Calculated properties

We ran r2SCAN on Ga3Pt4SiY2 (P-4m2, no. 115) and found that its formation energy is -1.06 eV/atom.